First-principles data

Q: What does RPBE//rev-vdW-DF2 give for CH3OH adsorbed on Ir(111) precovered with 3.1 acac per nm² (1.61 nm² cell, acac: acetylacetonate) (remark: the same calculation in rev-vdW-DF2 missed its lab check on clean surfaces; the layer has a lower arrangement that the search missed; the search may have missed a lower arrangement of the layer)?
A: The adsorption energy E_ads (negative = bound) is 0.07 eV.